DFT results

| formula | symmetry | system | functional | result | experiment |
|---|---|---|---|---|---|
| bcc Fe | Im-3m | - | LDA | magnetic moment 1.9 μB/atom | saturation moment per atom = 2.2 μB (bulk) |
| MgZnO2 | R-3m | +1.5% axial strain in the [0001] direction | optB88-vdW | energy relative to the unstrained cell 1.992 meV/atom; uniaxial stress, positive in tension 4.583 GPa | - |
| CuPF4 | Cmmm | under 12 GPa | PBEsol | lattice constant a 6.336 Å; lattice constant b 6.226 Å; lattice constant c 3.401 Å; density 4.221 g/cm³; mean distance to the nearest neighbour 1.890 Å; mean distance from the P site to its 6 nearest neighbours 2.002 Å | - |
| EuH2 | P42/mnm | - | PBEsol | magnetic moment 2.3 μB/atom | - |
| matlockite PbFCl | - | - | LDA | formation energy -2.0 eV/atom | formation enthalpy = -534.7 kJ/mol, or -1.847 eV/atom (298 K) |
| rutile-type ruthenium dioxide | - | +2.4% biaxial strain in (001), no Poisson relaxation | PBEsol | density of states within about 0.2 eV of the Fermi level 0.639 states/eV per atom; energy relative to the unstrained cell 19.78 meV/atom; mean in-plane stress, positive in tension 12.42 GPa | - |
| TaW3S8 | Cm | biaxial ε∥ = +1%, (100) plane | PBE+D3(BJ) | energy relative to the unstrained cell 2.766 meV/atom; mean in-plane stress, positive in tension 2.727 GPa | - |
| Ru2Rh3CoAl6 | Pmmm | -3% axial strain in the [001] direction | r2SCAN | volume 13 Å³/atom | - |